Calculated properties

Formula & Symmetry & System & Functional & Remark & Highest Γ-point phonon frequency [cm-1] & lab value \\
\hline
L21 TaRu$_2$Al & - & - & DFT-PBEsol & without LO-TO splitting & 307 & - \\
orthorhombic NbMo$_2$Pt & #40 & - & DFT-PBEsol & without LO-TO splitting & 295 & - \\
orthorhombic La$_2$Pt$_2$Al & #71 & keeping the La$_2$Ni$_2$Al lattice & hybrid DFT (HSE06) & without LO-TO splitting & 315 & - \\
monoclinic BeZn$_5$S$_4$Te$_2$ & #8 & - & DFT (r2SCAN) & without LO-TO splitting & 476 & - \\
γ-CsPbI$_3$ & #62 & under uniaxial strain of -1.6% in the [100] direction & CHGNet 0.3.0+D3(BJ) (machine-learned potential) & without LO-TO splitting & 92 & - \\
HfZr2S2Se4 & P3m1 & - & rVV10 & without LO-TO splitting & 303 & - \\
MgTaCu2 & Pmmm & - & PET-MAD-S 1.6 (machine-learned potential) & without LO-TO splitting & 274 & - \\
rhombohedral Ga$_2$Al$_3$P$_3$As$_2$ & #160 & (0001)-plane biaxial strain: -0.5% & DFT (r2SCAN) & without LO-TO splitting & 457 & - \\
cubic MgNbAl$_4$ & #216 & - & DFT (r2SCAN) & without LO-TO splitting & 535 & - \\
trigonal CoNiCu & #156 & - & MACE-MPA-0 (machine-learned potential) & without LO-TO splitting & 245 & - \\
rhombohedral Sn$_5$S$_2$Se$_2$Te & #160 & - & DFT-PBEsol & without LO-TO splitting & 216 & - \\
vacancy-ordered double perovskite Cs2SnBr6 & Fm-3m & - & DFT-PBEsol & without LO-TO splitting & 206 & highest zone-centre phonon 222 cm⁻¹ (298 K, nu3 (t1u) mode) \\
hexagonal CoCu$_2$Sn$_2$ & #187 & - & DFT (r2SCAN) & without LO-TO splitting & 263 & - \\
trigonal Hf$_3$Zr$_2$S$_6$Se$_4$ & #156 & P = 1 GPa & rVV10 & without LO-TO splitting & 327 & - \\
rhombohedral TlScTe$_2$ & #160 & - & PET-OMat-S (machine-learned potential) & without LO-TO splitting & 224 & - \\
orthorhombic NbMo$_2$ & #63 & P = 2 GPa & SevenNet-l3i5 (machine-learned potential) & without LO-TO splitting & 218 & - \\
trigonal Y$_3$AsTe$_2$ & #164 & (0001)-plane biaxial strain: +0.75% & DFT (r2SCAN) & without LO-TO splitting & 204 & - \\
Pb6ZnSe7 & I4/mmm & - & DFT-PBEsol & without LO-TO splitting & 207 & - \\
tetragonal WMoSn & #139 & (001)-plane biaxial strain: -1% & DFT-PBEsol & without LO-TO splitting & 256 & - \\
orthorhombic TiO$_2$ & #33 & - & DFT-PBEsol & without LO-TO splitting & 995 & TiO2 (rutile, P42/mnm): highest zone-centre phonon 826 cm⁻¹ (B2g, highest Raman-active mode) \\
monoclinic Pb$_2$CaSnTe$_4$ & #10 & - & DFT (r2SCAN) & without LO-TO splitting & 167 & - \\
ScPd2Si2 & I4/mmm & - & DFT (r2SCAN) & without LO-TO splitting & 509 & - \\
monoclinic IrPtAl$_4$ & #12 & - & MACE-MPA-0 (machine-learned potential) & without LO-TO splitting & 425 & - \\
tetragonal AgCd$_2$InS$_4$ & #121 & P = 1.5 GPa & PBE0 & without LO-TO splitting & 328 & - \\
PbSnS2 & C2/m & - & DFT (r2SCAN) & without LO-TO splitting & 232 & - \\
AgSeO3 & P21/m & - & DFT-PBEsol & without LO-TO splitting & 767 & - \\
chalcopyrite CuBSe$_2$ & - & -4.5% (100) biaxial strain, out-of-plane dimension fixed & HISS+SOC & without LO-TO splitting & 704 & - \\
orthorhombic Ba$_6$NaCd$_2$In$_3$ & #71 & (010)-plane biaxial strain: +1% & PET-OMAD-S (machine-learned potential) & without LO-TO splitting & 118 & - \\
MgZn3Se4 & P-43m & - & PET-MAD-S 1.6 (machine-learned potential) & without LO-TO splitting & 303 & - \\
tetragonal HgPbS$_2$ & #115 & P = 1 GPa & hybrid DFT (HSE06) & without LO-TO splitting & 263 & - \\
tetragonal CaMgZn$_2$Al & #119 & (001)-plane biaxial strain: +0.75% & hybrid DFT (HSE06) & without LO-TO splitting & 260 & - \\
trigonal Cs$_3$NaMoWO$_8$ & #156 & (0001)-plane biaxial strain: +1% & DFT-PBEsol & without LO-TO splitting & 924 & - \\